Simulation summary

TaNb2Fe5B2 [P4/mbm]
functional: r²SCAN
density of states at the Fermi level: 0.33 per eV per atom

B2Ba3S6 [C2/c]
functional: r2SCAN+rVV10
m*_DOS (electrons): 1.0 m_e
effective density of states at the conduction band edge at 300 K: 2.5e+19 per cm³
spacing of the two lowest CBs: 0.22 eV
hole effective mass m_h*: 1.8 m_e
valence band DOS mass: 4.1 m_e
N_V (300 K): 2.1e+20 per cm³

Cu2GaRhSc4 [R-3m]
functional: r²SCAN
E_f: -0.59 eV per atom

CuGaLa [P63/mmc]
functional: r²SCAN
nearest-neighbour bond length d(Cu–Ga): 2.53 Å
nearest-neighbour bond length d(La–Cu): 3.24 Å